Simulation summary

r²SCAN run on Y3GeN2 (P63/mmc) finished: states at the Fermi level = 0.17 per eV per atom
r²SCAN run on La3Mg3IrPd2 (P-62m) finished: states at the Fermi level = 0.68 per eV per atom
r²SCAN run on CuAu5Zn6 (Immm) finished: states at the Fermi level = 0.23 per eV per atom
r²SCAN run on LaRuB2 (Cmcm) finished: states at the Fermi level = 0.43 per eV per atom